We ran DFT (r2SCAN) on TaMnB4 (P6/mmm) and found that its bare Drude plasma energy is 5.85 eV, its minimum Drude plasma frequency over polarization directions is 5.63 eV, its ħω of the lowest plasmon is 23.93 eV, its solar absorptance of an opaque sample is 42 %, its visible light transmission (VLT) through a 10 nm film is 26 % and its hyperbolic spectral bandwidth Δ(ħω) is 0.00 eV.
When Al1 Rh6 Zn5 (Cmmm) is calculated with DFT (r2SCAN), the CIE 1976 lightness is 74, the color coordinate a* is -1, the CIELAB yellow-blue coordinate b* is -3 and the chroma (C*ab) is 3.
We ran r2SCAN+rVV10 on LiPb2InBr6 (R3) and found that its electron effective mass in the ab plane is 0.92 m0 and its electron effective mass along c is 1.0 m0.
We ran DFT (r2SCAN) on Y2Co3Ge (R-3m) and found that its formation enthalpy is -0.29 eV atom⁻¹.